Calculated properties

When a H interstitial in rhombohedral aluminum carbide (Δμ at the growth limit of lowest defect ΔH_f) is calculated with r²SCAN with HSE06 band edges, the formation energy with Fermi level in mid gap is 1.35 eV.

We ran DD-RSH-CAM on O vacancy in Ba4Ga2O7 [P21/c] (site 4e at 0.01 0.66 0.18) (remark: further charges may be stable) and found that its transition level above valence band (+2/0) is 4.36 eV and its transition level below conduction band (+2/0) is 2.20 eV.